Simulation summary

According to PET-OMAD-S (machine-learned potential), rhombohedral In2GaAl2As5 (R3m, rhombohedral) (remark: without LO-TO splitting) has a highest phonon wavenumber at q = 0 (without LO–TO splitting) of 362 cm⁻¹.